{"compound": "4H-SiC", "space_group": "P63mc", "system": "Cl on C's site next to vanadium (V, which isn't a vacancy) on Si's site, 4H polytype, charge -1, spin 3/2, on the hexagonal site of C and the hexagonal site of Si, about Cs symmetry, nucleus: C with 3 Si at 1.83 to 1.84 Å and 1 V at 1.99 Å, 1.99 Å from the atom with the most spin, mean of 3 alike", "method": "PBEsol on HSE06 geometries", "¹³C isotropic hyperfine parameter a_iso [MHz]": -6.92, "b(¹³C) (where A∥ = a + 2b) [MHz]": -0.71, "spin density integrated over the atom's Voronoi cell [electrons]": 0.010}
{"compound": "C", "space_group": "Fd-3m", "system": "vanadium (V, which isn't a vacancy) on C's site, charge -1, spin 1, about Td symmetry, nucleus: C with 4 C at 1.54 Å, 3.56 Å from the atom with the most spin, mean of 6 alike", "method": "HSE06", "¹³C isotropic hyperfine parameter a_iso [MHz]": 0.01, "b(¹³C) (where A∥ = a + 2b) [MHz]": 0.46, "spin density integrated over the atom's Voronoi cell [electrons]": 0.000}